Computed values

When VW2N3 [R32] (R32 configuration, 67% heteroatomic pairs) is calculated with LDA, the mean atomic volume is 9.3 A^3/atom. We ran PBEsol on TiWIr2 [P4/mmm] and found that its mean atomic volume is 14.7 A^3/atom.